a-ZrO2 on a-Al2O3, Zr atom (bonded to 5 O at 1.92 to 2.28 Å; 1.8 Å from the defect's centre; 4.5 Å into the amorphous ZrO2 from the interface) at an O vacancy (charge 0; 5.7 Å into the amorphous ZrO2 from the interface) in a stack | HSE06 (remark: one small model of the interface; includes a wider rearrangement of the stack) | intrinsic-atomic-orbital (IAO) charge of Zr (ground state): 1.34 e